| Formula | System | Method | Remark | Result |
|---|---|---|---|---|
| amorphous In-Zn mixed oxide with a molar In-to-Zn ratio of 1:1 | O atom (bonded to 3 In and 1 Zn; 3.03 Å from the defect) at interstitial H (charge -1; as a hydroxyl; nearest metals In at 2.3 Å, In at 2.7 Å, Zn at 2.8 Å, In at 2.8 Å and Zn at 3.0 Å) | HSE06 on r2SCAN geometries | such values missed their lab check; a learned potential made the glass; it may ionize in a larger cell; metals trap two of the electrons, and in HSE06 such forms are almost never as stable as charge +1; includes a lasting rearrangement of the glass | oxygen-17 quadrupolar coupling C_Q -2.05 MHz |
| a-InGaZnO₄ (low density, 5.53 g/cc) | O atom (bonded to 2 In and 1 Ga; 3.54 Å from the defect) at interstitial H (charge +1; as a hydroxyl; nearest metals Ga at 2.5 Å, In at 2.7 Å, In at 2.7 Å, In at 2.8 Å and Zn at 3.1 Å) | LAK on r2SCAN geometries | such values missed their lab check; a learned potential made the glass | oxygen-17 quadrupolar coupling C_Q 5.01 MHz |
| amorphous In-Ga mixed oxide with a molar In-to-Ga ratio of 1:2 | O atom (bonded to 1 In and 2 Ga at 1.82 to 2.28 Å), defect-free quenched configuration #1 | HSE06 on r2SCAN geometries | such values missed their lab check; a learned potential made the glass | oxygen-17 quadrupolar coupling C_Q 5.42 MHz |
| a-InGaZnO (In:Ga:Zn = 2:1:2) | O atom (bonded to 2 In and 1 Ga; 3.51 Å from the defect) at interstitial H (charge +1; as a hydroxyl; nearest metals Ga at 2.3 Å, Ga at 2.5 Å, Zn at 2.7 Å, Ga at 3.3 Å and In at 3.3 Å) | HSE06 on r2SCAN geometries | such values missed their lab check; a learned potential made the glass; includes a lasting rearrangement of the glass | oxygen-17 quadrupolar coupling C_Q 5.27 MHz |
| a-InGaZnO (In:Ga:Zn = 2:1:1) | O atom (bonded to 1 In, 1 Ga and 2 Zn; to 3 In and 1 Ga without the defect; 3.79 Å from the defect) at an O vacancy holding one H (charge -1; as H on metal; the missing O was bonded to 3 In and 1 Zn; nearest metals In at 2.0 Å, In at 2.1 Å, Zn at 2.3 Å, In at 2.5 Å and Zn at 3.3 Å) | HSE06 on r2SCAN geometries | such values missed their lab check; a learned potential made the glass; it may ionize in a larger cell; metals trap two of the electrons, and in HSE06 such forms are almost never as stable as charge +1; includes a lasting rearrangement of the glass | oxygen-17 quadrupolar coupling C_Q 2.78 MHz |
| amorphous Ga-Zn mixed oxide with a molar Ga-to-Zn ratio of 5:1 | O atom (bonded to 3 Ga; 2.33 Å from the defect) at interstitial H (charge +1; as a hydroxyl; nearest metals Ga at 2.5 Å, Zn at 2.6 Å, Ga at 2.8 Å, Ga at 3.4 Å and Zn at 3.5 Å) | HSE06 on r2SCAN geometries | such values missed their lab check; a learned potential made the glass; includes a lasting rearrangement of the glass | oxygen-17 quadrupolar coupling C_Q 2.98 MHz |
| amorphous In-Ga mixed oxide with a molar In-to-Ga ratio of 3:1 | O atom (bonded to 1 In and 2 Ga; 2.64 Å from the defect) at interstitial H (charge +1; as a hydroxyl; nearest metals In at 2.4 Å, Ga at 2.6 Å, In at 2.7 Å, In at 2.9 Å and Ga at 3.2 Å) | r2SCAN | such values missed their lab check; a learned potential made the glass | oxygen-17 quadrupolar coupling C_Q 6.24 MHz; electric-field-gradient (EFG) asymmetry η 0.38 |
| a-InGaZnO (In:Ga:Zn = 1:3:2) | O atom (bonded to 2 Ga and 1 Zn; 3.84 Å from the defect) at an O vacancy holding one H (charge -1; as H on metal; the missing O was bonded to 3 Ga; nearest metals Ga at 1.4 Å, In at 2.1 Å, Zn at 2.4 Å, Ga at 3.3 Å and Ga at 3.4 Å) | HSE06 on r2SCAN geometries | such values missed their lab check; a learned potential made the glass; metals trap two of the electrons, and in HSE06 such forms are almost never as stable as charge +1 | oxygen-17 quadrupolar coupling C_Q 6.20 MHz |
| amorphous In-Ga-Zn oxide (In:Ga:Zn = 4:2:3) | O atom (bonded to 1 In and 3 Ga at 1.90 to 2.36 Å), defect-free, quenched sample 3 | LAK on r2SCAN geometries | such values missed their lab check; a learned potential made the glass | oxygen-17 quadrupolar coupling C_Q -2.28 MHz |
| a-InGaZnO (In:Ga:Zn = 3:1:2) | O atom (bonded to 2 In and 1 Ga; 3.05 Å from the defect) at an O vacancy (charge +2; the missing O was bonded to 2 In and 2 Zn; nearest metals Zn at 2.1 Å, In at 2.4 Å, In at 2.5 Å, Zn at 2.5 Å and In at 3.2 Å) | HSE06 on r2SCAN geometries | such values missed their lab check; a learned potential made the glass | oxygen-17 quadrupolar coupling C_Q 4.69 MHz |
| amorphous In-Ga-Zn oxide (In:Ga:Zn = 3:1:1) | O atom (bonded to 2 In and 1 Ga; 3.87 Å from the defect) at an O vacancy holding one H (charge +1; as H on metal; the missing O was bonded to 2 In and 2 Zn; nearest metals Zn at 1.8 Å, In at 2.2 Å, Zn at 2.6 Å, In at 3.1 Å and Ga at 3.1 Å) | HSE06 on r2SCAN geometries | such values missed their lab check; a learned potential made the glass | oxygen-17 quadrupolar coupling C_Q 3.40 MHz |
| amorphous In-Ga-Zn oxide (In:Ga:Zn = 1:1:2) | O atom (bonded to 1 In, 1 Ga and 1 Zn at 1.82 to 2.08 Å), defect-free, quenched sample 1 | LAK on r2SCAN geometries | such values missed their lab check; a learned potential made the glass | oxygen-17 quadrupolar coupling C_Q 4.55 MHz |
| a-InGaZnO (In:Ga:Zn = 1:3:6) | O atom (bonded to 2 Ga and 2 Zn; 3.00 Å from the defect) at an O vacancy holding one H (charge +1; as H on metal; the missing O was bonded to 1 In and 2 Zn; nearest metals Zn at 1.9 Å, In at 2.1 Å, Zn at 2.4 Å, Zn at 3.0 Å and Zn at 3.0 Å) | HSE06 on r2SCAN geometries | such values missed their lab check; a learned potential made the glass | oxygen-17 quadrupolar coupling C_Q -2.07 MHz |
| amorphous In-Zn oxide (In:Zn = 1:2) | O atom (bonded to 3 In and 1 Zn; 2.42 Å from the defect) at an O vacancy (charge 0; the missing O was bonded to 2 In and 2 Zn; nearest metals In at 1.5 Å, Zn at 1.9 Å, In at 2.6 Å, Zn at 3.0 Å and Zn at 3.0 Å) | r2SCAN | such values missed their lab check; a learned potential made the glass; the sign means little, as η is near 1 | oxygen-17 quadrupolar coupling C_Q 2.52 MHz; electric-field-gradient (EFG) asymmetry η 0.95 |
| a-InGaZnO (In:Ga:Zn = 4:1:1) | O atom (bonded to 1 In and 2 Zn; 3.40 Å from the defect) at an O vacancy (charge 0; the missing O was bonded to 2 In, 1 Ga and 1 Zn; nearest metals Ga at 1.3 Å, In at 2.0 Å, In at 2.4 Å, Zn at 2.5 Å and In at 3.5 Å) | LAK on r2SCAN geometries | such values missed their lab check; a learned potential made the glass | oxygen-17 quadrupolar coupling C_Q -0.98 MHz |
| amorphous In-Ga-Zn oxide (In:Ga:Zn = 5:1:3) | O atom (bonded to 3 In and 1 Zn; 3.50 Å from the defect) at an O vacancy holding two H (charge 0; as two H on metals; the missing O was bonded to 2 In and 1 Zn; nearest metals In at 2.1 Å, In at 2.1 Å, Zn at 2.2 Å, In at 3.2 Å and Zn at 3.2 Å) | r2SCAN | such values missed their lab check; a learned potential made the glass | oxygen-17 quadrupolar coupling C_Q -0.96 MHz; electric-field-gradient (EFG) asymmetry η 0.22 |
| amorphous In-Zn mixed oxide with a molar In-to-Zn ratio of 1:5 | O atom (bonded to 4 Zn; 2.71 Å from the defect) at interstitial H (charge +1; as a hydroxyl; nearest metals Zn at 2.4 Å, Zn at 2.5 Å, Zn at 2.5 Å, Zn at 2.6 Å and Zn at 2.7 Å) | LAK on r2SCAN geometries | such values missed their lab check; a learned potential made the glass; includes a lasting rearrangement of the glass | oxygen-17 quadrupolar coupling C_Q 2.20 MHz |
| amorphous In-Ga-Zn oxide (In:Ga:Zn = 2:2:1) | O atom (bonded to 2 Ga and 1 Zn at 1.80 to 2.01 Å), defect-free, quenched sample 4 | LAK on r2SCAN geometries | such values missed their lab check; a learned potential made the glass; the sign means little, as η is near 1 | oxygen-17 quadrupolar coupling C_Q -3.37 MHz |